Computed values

[DFT (r2SCAN)] amorphous In-Ga-Zn oxide (In:Ga:Zn = 2:3:1), O atom (neighbours Ga at 1.80 Å (which has 5 O), In at 2.03 Å (6 O), In at 2.11 Å (6 O); 3.92 Å from the defect) at an O vacancy (charge 0; the missing O was bonded to 1 In, 1 Ga and 2 Zn; nearest metals Ga at 1.3 Å, Zn at 1.8 Å, Zn at 1.9 Å, In at 2.4 Å and In at 3.3 Å) (remark: not checked against measurements; a learned potential made the glass; with the core hole its sign may differ): initial-state O 1s core-level binding energy shift relative to the O average in the defect-free film = -1.21 eV, initial-state contribution to the O 1s binding energy shift, referenced to the same atom with no defect present = -1.23 eV